Simulation summary

DFT (PBEsol) predicts that a neutral V(Mg) center (next to 10 Mg and 2 Sn) in Mg₁₄NiSn [P6̄m2, hexagonal] (supercell size: 32 atoms) has a density of states within about 0.4 eV of the Fermi level of 0.408 states/eV per atom.
DFT (r2SCAN) gives a neutral V(S) center (next to 2 In and 2 Sc) in ScIn₂S₄ [Imma, orthorhombic] (supercell size: 28 atoms) a density of states within about 0.4 eV of the Fermi level of 0.307 states/eV per atom.